LaTi7O12 [P1]; r2SCAN+U; magnetic moment per atom 0.35 μ_B/atom
MgPdF6 [P-31c]; DFT-r2SCAN; magnetic moment per atom 0.00 μ_B/atom
CdGa2SnP4 [I-4]; r2SCAN+rVV10; magnetic moment per atom 0.00 μ_B/atom
Hg2SeS [Cmmm]; DFT-r2SCAN; magnetic moment per atom 0.00 μ_B/atom